Simulation summary

When interstitial H in wurtzite ZnO in P63mc (charge +1) is calculated with PBEsol (partly with r2SCAN force constants) + T-matrix (remark: not checked against measurements; the defect's scattering is probably a little low; a charged defect's resonance can depend on the cell's size; rough, as an atom is too loosely held to be harmonic), the lowest phonon resonance frequency (sharp or broad resonance) in the scattering phase shifts is 1.6 THz.
When Fe_i in monoclinic HfO2 in P2_1/c, #14 (q = +3, 3 unpaired spins) is calculated with PBEsol (partly with r2SCAN force constants) + T-matrix (remark: not checked against measurements; the defect's scattering is probably a little low; a charged defect's resonance can depend on the cell's size; leaves out scattering by the defect's spin or reorientation; the host's anharmonic force constants fit less well than usual), the lowest phonon resonance frequency (sharp or broad resonance) in the scattering phase shifts is 2.9 THz.
We ran HSE06 (partly with r2SCAN force constants) + T-matrix on Zn_i in cubic BN in F-43m, #216 (neutral charge state) (remark: not checked against measurements; from a small supercell, whose images affect the defect strongly) and found that its lowest phonon resonance frequency (sharp or broad resonance) in the scattering phase shifts is 5.7 THz.
When P_O in wurtzite BeO in P6_3mc, #186 (electrically neutral, paramagnetic with 1 unpaired e⁻) is calculated with HSE06 (partly with r2SCAN force constants) + T-matrix (remark: not checked against measurements; leaves out scattering by the defect's spin or reorientation; the change in the bonds probably reaches beyond the atoms calculated; from a small supercell, whose images affect the defect strongly), the lowest phonon resonance frequency (sharp or broad resonance) in the scattering phase shifts is 5.5 THz.
We ran HSE06 (partly with r2SCAN force constants) + T-matrix on Ca_C in cubic C in Fd-3m, #227 (q = +2, 2 unpaired spins) (remark: not checked against measurements; leaves out scattering by the defect's spin or reorientation; rough, as its spin state depends on the k-points) and found that its lowest phonon resonance frequency (sharp or broad resonance) in the scattering phase shifts is 4.4 THz.
We ran PBEsol (partly with r2SCAN force constants) + T-matrix on O_As in zinc-blende GaAs (q = +1) (remark: not checked against measurements; the defect's scattering is probably a little low; a charged defect's resonance can depend on the cell's size) and found that its lowest phonon resonance frequency (sharp or broad resonance) in the scattering phase shifts is 3.2 THz.
We ran HSE06 (partly with r2SCAN force constants) + T-matrix on the Si vacancy in beta-Si3N4 in P6_3/m, #176 (q = -4) (remark: not checked against measurements; the defect's scattering is probably a little low; a charged defect's resonance can depend on the cell's size; this method makes the pure crystal's conductivity far too high; a lower structure may have been missed; this charge state may not be the stable one) and found that its lowest phonon resonance frequency (sharp or broad resonance) in the scattering phase shifts is 5.1 THz.
When W_B in zinc-blende BP in F-43m, #216 (q = -1) is calculated with HSE06 (partly with r2SCAN force constants) + T-matrix (remark: not checked against measurements; from a small supercell, whose images affect the defect strongly), the lowest phonon resonance frequency (sharp or broad resonance) in the scattering phase shifts is 3.2 THz.
We ran HSE06 (partly with r2SCAN force constants) + T-matrix on Au_C in 3C-SiC (q = +1) (remark: not checked against measurements; the defect's scattering is probably a little low; a charged defect's resonance can depend on the cell's size; rough, as its electronic state depends on the k-points; the force constants are rough) and found that its lowest phonon resonance frequency (sharp or broad resonance) in the scattering phase shifts is 2.7 THz.
We ran r2SCAN + T-matrix on C on In's site in zinc-blende InP in F-43m (charge -1, C relaxed off the site) (remark: not checked against measurements; the defect's scattering is probably a little low; a charged defect's resonance can depend on the cell's size; rough, as its electronic state depends on the k-points) and found that its lowest phonon resonance frequency (sharp or broad resonance) in the scattering phase shifts is 3.1 THz.
When H_O in alpha-Al2O3 (q = +1) is calculated with HSE06 (partly with r2SCAN force constants) + T-matrix (remark: not checked against measurements; the defect's scattering is probably a little low; a charged defect's resonance can depend on the cell's size), the lowest phonon resonance frequency (sharp or broad resonance) in the scattering phase shifts is 11 THz.
We ran r2SCAN + T-matrix on interstitial F in zinc-blende InAs in F-43m (charge -1) (remark: not checked against measurements; the defect's scattering is probably a little low; a charged defect's resonance can depend on the cell's size; the host's gap nearly or wholly closes in this functional) and found that its lowest phonon resonance frequency (sharp or broad resonance) in the scattering phase shifts is 1.5 THz.
We ran r2SCAN + T-matrix on Ag_In in rhombohedral GaInZnO4 in R3m, #160 (ordered structure, neutral charge state, 2 unpaired electrons) (remark: not checked against measurements; leaves out scattering by the defect's spin or reorientation; the change in the bonds probably reaches beyond the atoms calculated; the real, disordered material conducts heat much less well) and found that its lowest phonon resonance frequency (sharp or broad resonance) in the scattering phase shifts is 3.4 THz.
When the Ga vacancy in β-Ga2O3 in C2/m, #12 (defect with net charge -3 on a six-coordinate (octahedral) Ga site) is calculated with r2SCAN + T-matrix (remark: not checked against measurements; the defect's scattering is probably a little low; a charged defect's resonance can depend on the cell's size; a lower structure may have been missed; this charge state may not be the stable one), the lowest phonon resonance frequency (sharp or broad resonance) in the scattering phase shifts is 3.1 THz.
When Se on O's site in bixbyite In2O3 in Ia-3 (neutral) is calculated with HSE06 (partly with r2SCAN force constants) + T-matrix (remark: not checked against measurements), the lowest phonon resonance frequency (sharp or broad resonance) in the scattering phase shifts is 2.2 THz.
When Cr_i in c-BAs (neutral charge state) is calculated with r2SCAN + T-matrix (remark: not checked against measurements), the lowest phonon resonance frequency (sharp or broad resonance) in the scattering phase shifts is 4.0 THz.
We ran PBEsol (partly with r2SCAN force constants) + T-matrix on Gd_Al in wurtzite AlN (neutral charge state) (remark: not checked against measurements) and found that its lowest phonon resonance frequency (sharp or broad resonance) in the scattering phase shifts is 2.8 THz.
When O_As in B3 AlAs (q = -1, O displaced from the lattice site after relaxation) is calculated with HSE06 (partly with r2SCAN force constants) + T-matrix (remark: not checked against measurements; the defect's scattering is probably a little low; a charged defect's resonance can depend on the cell's size), the lowest phonon resonance frequency (sharp or broad resonance) in the scattering phase shifts is 4.5 THz.